First-principles data

Crystal & Space group & System & Functional & Remark & Surface energy [J/m²] \\
\hline
(1 0 1)-oriented Au2 Mg3 Pt1 surface & P4/mmm & 6.0 Å slab & r²SCAN & - & 1.22 \\
(1 0 1)-oriented Co2 Ni4 Zr1 surface & I4/mmm & 11.0 Å slab & r²SCAN & doubtful: it includes the strain energy of another functional's geometry & 2.38 \\
FeRhCoGa & F-43m & (110) surface, 4.1 Å film & HSE & doubtful: it includes the strain energy of another functional's geometry & 2.03 \\
(1 1 0)-oriented Cu1 Ti3 surface & P4/mmm & 4.0 Å slab & GGA-PBEsol & - & 1.91 \\
(1 1 0)-oriented Au1 Cu1 Rh1 Zn1 surface & F$\bar{4}$3m & 6.4 Å slab & PET-OMAD-S (machine-learned potential) & - & 1.51 \\
MgPd2 & Pnma & (001) surface, 8.1 Å film & GGA-PBEsol & - & 1.58 \\
(1 0 0)-oriented P1 S2 Sc4 Si1 surface & I$\bar{4}$m2 & 13.1 Å slab & HISS & doubtful: it includes the strain energy of another functional's geometry & 0.77 \\
(0 0 1)-oriented Rh3 Ti1 Zr2 surface & Immm & 21.9 Å slab & r²SCAN & - & 1.61 \\
(1 1 0)-oriented Ag4 Al1 surface & I4/m & 9.0 Å slab & MACE-MPA-0 (machine-learned potential) & - & 0.91 \\
(1 0 0)-oriented Bi1 Ti2 surface & I4/mmm & 6.1 Å slab & BEEF-vdW & doubtful: it includes the strain energy of another functional's geometry & 1.28 \\
Y6BSe3S2 & C2/m & (010) surface, 17.6 Å film & r²SCAN & - & 0.97 \\
(10$\bar{1}$0)-oriented As3 Ca2 Pd6 surface & P$\bar{6}$2m & 18.9 Å slab & SevenNet-0 (machine-learned potential) & - & 0.69 \\
(10$\bar{1}$0)-oriented delafossite CuGaO$_{2}$ surface & - & 5.1 Å slab & GGA-PBEsol & - & 1.32 \\
(1 0 1)-oriented Nb1 O6 Ta2 surface & P4$_{2}$/mnm & 8.6 Å slab & r²SCAN & - & 1.83 \\
(11$\bar{2}$0)-oriented ordered Zr$_{0.75}$Ti$_{0.25}$As surface & P3m1 & 7.5 Å slab & MACE-MPA-0 (machine-learned potential) & - & 1.28 \\
Ga3AlP3Sb & R3m & (11-20) surface, 7.9 Å film & PBEsol+D3(BJ) & doubtful: it includes the strain energy of another functional's geometry & 0.96 \\
(11$\bar{2}$0)-oriented Mo2 Ni1 Ru3 surface & P3m1 & 4.1 Å slab & HSE & doubtful: it includes the strain energy of another functional's geometry & 2.75 \\
(11$\bar{2}$0)-oriented Cr1 Rh3 surface & P$\bar{6}$m2 & 4.0 Å slab & r2SCAN+rVV10 & doubtful: it includes the strain energy of another functional's geometry & 3.03 \\
ScRh4Ga3 & R-3m & (10-10) surface, 6.2 Å film & PET-OMat-S (machine-learned potential) & - & 1.61 \\
(0 1 0)-oriented Pb3 Se4 Sn1 surface & C2/m & 4.3 Å slab & PET-MAD-S 1.6 (machine-learned potential) & - & 0.20 \\
(1 1 0)-oriented Cu1 Pt4 surface & I4/m & 4.3 Å slab & HSE & doubtful: it includes the strain energy of another functional's geometry & 2.34 \\
(0 1 0)-oriented F6 Ge2 Pb1 surface & C2/m & 10.4 Å slab & HSE & doubtful: it includes the strain energy of another functional's geometry & -0.01 \\
(1 1 0)-oriented H1 Hf1 N1 surface & F$\bar{4}$3m & 7.0 Å slab & HSE & - & 1.51 \\
(11$\bar{2}$0)-oriented As1 La2 Pd2 Si1 surface & P$\bar{6}$m2 & 8.6 Å slab & PET-OMAD-S (machine-learned potential) & - & 1.16 \\
(0 0 1)-oriented Bi1 Cu1 O3 surface & P2$_{1}$/c & 4.2 Å slab & HSE & - & 0.27 \\
Hf5Pd3 & P4/mmm & (110) surface, 6.9 Å film & r²SCAN & - & 1.89 \\
(11$\bar{2}$0)-oriented C2 P1 Si1 Zr4 surface & P$\bar{6}$m2 & 5.0 Å slab & PET-OMat-S (machine-learned potential) & - & 1.93 \\
(11$\bar{2}$0)-oriented F1 La1 S1 surface & P$\bar{6}$m2 & 4.1 Å slab & HSE & - & 0.50 \\
(0 1 0)-oriented ordered Mg$_{0.2}$Zn$_{0.8}$Se$_{0.8}$Te$_{0.2}$ surface & Imm2 & 6.1 Å slab & r²SCAN & - & 0.44 \\
(11$\bar{2}$0)-oriented Cd1 In4 S1 Sb4 surface & R3m & 6.8 Å slab & r²SCAN & - & 0.42 \\
Hf2Ta2C3 & R3m & (11-20) surface, 8.0 Å film & GGA-PBEsol & - & 3.42 \\
(1 0 0)-oriented Co1 Ge2 Ti2 surface & P4/mbm & 6.1 Å slab & r²SCAN & - & 1.75 \\